Crystal; Case; Functional; Remark; Most stable charge state for EF at the bixbyite In₂O₃ VBM [e]; Equilibrium charge state (EF at the CBM of bixbyite-type In₂O₃) [e]
O vacancy near the interface of a-Al₂O₃ on In₂O₃(001) in the bixbyite (Ia-3) structure; bixbyite In₂O₃, 4.8 Å from interface 2, In CN = 4; HISS; "one site in one model; shallow levels aren't counted"; 2; 0.00